LiMn2F6 (space group C2/c)
functional: r2SCAN meta-GGA
ΔH_f: -2.95 eV atom⁻¹